With DFT (r2SCAN), we obtain for Cu8InSc3 [P3m1] a shear modulus G of 48.7 GPa, a tensile modulus of 129 GPa, a Poisson ratio (ν) of 0.32, a density ρ of 7.17 g/cm³, an incompressibility K of 120 GPa and a universal anisotropy index A^U of 0.07.
With DFT (r2SCAN), we obtain for SrCa2Ti2O7 [I4/mmm] a shear modulus G of 99.5 GPa, a tensile modulus of 249 GPa, a Poisson ratio (ν) of 0.25, a density ρ of 4.25 g/cm³, an incompressibility K of 165 GPa and a universal anisotropy index A^U of 0.03.
Calculations on Nb4SnB3 [P63/mmc] with DFT (r2SCAN) yield a shear modulus G of 122 GPa, a tensile modulus of 302 GPa, a Poisson ratio (ν) of 0.24, a density ρ of 7.58 g/cm³, an incompressibility K of 193 GPa and a universal anisotropy index A^U of 0.14.
Calculations on Ba3Fe2O6 [I4/mmm] with r2SCAN+U yield a shear modulus G of 49.1 GPa, a tensile modulus of 127 GPa, a Poisson ratio (ν) of 0.30, a density ρ of 5.98 g/cm³, an incompressibility K of 105 GPa and a universal anisotropy index A^U of 1.1.
With DFT (r2SCAN), we obtain for HfNi2Sn [P63/mmc] a shear modulus G of 76.9 GPa, a tensile modulus of 200 GPa, a Poisson ratio (ν) of 0.30, a density ρ of 11 g/cm³, an incompressibility K of 165 GPa and a universal anisotropy index A^U of 0.03. In experiments on HfNi2Sn (AlCu2Mn type, Fm-3m), the density is 11.35 g/cm³ (powder, X-ray density).
Calculations on AgAuBa2 [P21/m] with DFT (r2SCAN) yield a shear modulus G of 12.5 GPa, a tensile modulus of 32.6 GPa, a Poisson ratio (ν) of 0.31, a density ρ of 6.91 g/cm³, an incompressibility K of 28.3 GPa and a universal anisotropy index A^U of 0.22.
Calculations on Ga2Rh3W [P4/mmm] with DFT (r2SCAN) yield a shear modulus G of 103 GPa, a tensile modulus of 270 GPa, a Poisson ratio (ν) of 0.32, a density ρ of 12.6 g/cm³, an incompressibility K of 243 GPa and a universal anisotropy index A^U of 1.0.
Calculations on As8Te9 [R-3m] with r2SCAN+rVV10 yield a shear modulus G of 23.6 GPa, a tensile modulus of 58.7 GPa, a Poisson ratio (ν) of 0.25, a density ρ of 6.28 g/cm³, an incompressibility K of 33.9 GPa and a universal anisotropy index A^U of 1.9.
Calculations on ErAsSe [Pnma] with DFT (r2SCAN) yield a shear modulus G of 55.5 GPa, a tensile modulus of 136 GPa, a Poisson ratio (ν) of 0.23, a density ρ of 8.18 g/cm³, an incompressibility K of 83.1 GPa and a universal anisotropy index A^U of 0.39.
Calculations on Ca6S5 [C2/m] with r2SCAN+rVV10 yield a shear modulus G of 37.9 GPa, a tensile modulus of 92.0 GPa, a Poisson ratio (ν) of 0.21, a density ρ of 2.45 g/cm³, an incompressibility K of 53.6 GPa and a universal anisotropy index A^U of 0.16.
Calculations on aluminium tantalate [I41/a] with DFT (r2SCAN) yield a shear modulus G of 84.1 GPa, a tensile modulus of 228 GPa, a Poisson ratio (ν) of 0.35, a density ρ of 7.86 g/cm³, an incompressibility K of 252 GPa and a universal anisotropy index A^U of 1.6. In the lab, AlTaO4 (alumotantite, Pbcn) shows a density of 7.47 g/cm³.
With DFT (r2SCAN), we obtain for Y4MgPt [F-43m] a shear modulus G of 22.8 GPa, a tensile modulus of 60.1 GPa, a Poisson ratio (ν) of 0.32, a density ρ of 5.73 g/cm³, an incompressibility K of 55.8 GPa and a universal anisotropy index A^U of 0.04.
Calculations on Na2Mn(SO4)2·4H2O [P21/c] with r2SCAN+U yield a shear modulus G of 20.1 GPa, a tensile modulus of 51.0 GPa, a Poisson ratio (ν) of 0.27, a density ρ of 2.40 g/cm³, an incompressibility K of 36.5 GPa and a universal anisotropy index A^U of 0.24.
With r2SCAN+U, we obtain for La3O12SrTi4 [P1] a shear modulus G of 78.9 GPa, a tensile modulus of 205 GPa, a Poisson ratio (ν) of 0.30, a density ρ of 5.92 g/cm³, an incompressibility K of 166 GPa and a universal anisotropy index A^U of 0.16.
Calculations on C6H6NO6P [P21] with r2SCAN+rVV10 yield a shear modulus G of 7.2 GPa, a tensile modulus of 19.0 GPa, a Poisson ratio (ν) of 0.31, a density ρ of 1.87 g/cm³, an incompressibility K of 16.5 GPa and a universal anisotropy index A^U of 0.87.
Calculations on MgPd3Zr2 [P4/mmm] with DFT (r2SCAN) yield a shear modulus G of 25.7 GPa, a tensile modulus of 71.8 GPa, a Poisson ratio (ν) of 0.40, a density ρ of 8.19 g/cm³, an incompressibility K of 116 GPa and a universal anisotropy index A^U of 3.0.
With DFT (r2SCAN), we obtain for BaMg10Au2 [Fmmm] a shear modulus G of 17.2 GPa, a tensile modulus of 45.4 GPa, a Poisson ratio (ν) of 0.32, a density ρ of 4.24 g/cm³, an incompressibility K of 42.2 GPa and a universal anisotropy index A^U of 2.2.
With r2SCAN+rVV10, we obtain for As3GeKNa4 [Pnma] a shear modulus G of 12.9 GPa, a tensile modulus of 33.3 GPa, a Poisson ratio (ν) of 0.30, a density ρ of 3.07 g/cm³, an incompressibility K of 27.2 GPa and a universal anisotropy index A^U of 0.86.
Calculations on AlCsTe3 [P21/c] with r2SCAN+rVV10 yield a shear modulus G of 5.6 GPa, a tensile modulus of 14.7 GPa, a Poisson ratio (ν) of 0.32, a density ρ of 4.59 g/cm³, an incompressibility K of 13.2 GPa and a universal anisotropy index A^U of 2.1.
With r2SCAN+rVV10, we obtain for C7H13N3O3 [P21] a shear modulus G of 6.8 GPa, a tensile modulus of 17.8 GPa, a Poisson ratio (ν) of 0.30, a density ρ of 1.43 g/cm³, an incompressibility K of 14.1 GPa and a universal anisotropy index A^U of 3.4.
Calculations on AcCeO2Sb [I4mm] with DFT (r2SCAN) yield a shear modulus G of 29.9 GPa, a tensile modulus of 76.4 GPa, a Poisson ratio (ν) of 0.28, a density ρ of 7.58 g/cm³, an incompressibility K of 55.2 GPa and a universal anisotropy index A^U of 0.57.
With DFT (r2SCAN), we obtain for La7Ru3 [Pnma] a shear modulus G of 14.9 GPa, a tensile modulus of 39.9 GPa, a Poisson ratio (ν) of 0.33, a density ρ of 7.11 g/cm³, an incompressibility K of 39.8 GPa and a universal anisotropy index A^U of 0.35.
Calculations on RaLu2F8 [C2/m] with DFT (r2SCAN) yield a shear modulus G of 43.4 GPa, a tensile modulus of 113 GPa, a Poisson ratio (ν) of 0.30, a density ρ of 7.90 g/cm³, an incompressibility K of 94.9 GPa and a universal anisotropy index A^U of 0.99.
Calculations on Al2Ba2CaP4 [C2/m] with r2SCAN+rVV10 yield a shear modulus G of 32.4 GPa, a tensile modulus of 80.6 GPa, a Poisson ratio (ν) of 0.24, a density ρ of 3.67 g/cm³, an incompressibility K of 51.9 GPa and a universal anisotropy index A^U of 0.31.